Computed values

Within r2SCAN+rVV10, RbCuMnTe₂ [I4̄m2, no. 119] is found to have a highest magnetic moment on any atom of 4.16 Bohr magnetons, a magnetic polarization J of 0.00 T and an energy gain of the FM state over the most stable alternative spin configuration of -125 meV per magnetic atom.